Compound	Symmetry	Theory	Remark	Result
CsRbTl2Hg2S4	P2	DFT-r2SCAN	doubtful	hole mass (harmonic mean over directions) 0.944 m_e
SnV<sub>6</sub>W	Pm-3	PET-OMat-S (machine-learned potential)	-	bulk modulus 179 GPa
AgCuAl2O4	P-6m2	MACE-MPA-0 (machine-learned potential)	without LO-TO splitting	highest zone-center phonon frequency 732 cm⁻¹
As<sub>3</sub>S<sub>2</sub>SbSe<sub>4</sub>	Cm	PET-OMat-S+D3(BJ) (machine-learned potential)	-	formation energy -0.2 eV per atom